Computed values

crystal	symmetry	functional	result
CuFe$_2$Ni	P4mm, tetragonal	r2SCAN meta-GGA	worst-axis resistivity scaling figure of merit ρ$_0$ × λ 11.1 ×10⁻¹⁶ Ω m²; current spin polarization 64 %
As$_3$AuCa$_2$Pd$_4$	P$\bar{4}$m2, tetragonal	r2SCAN meta-GGA	N(E$_F$) including spin-orbit coupling 0.59 per eV per atom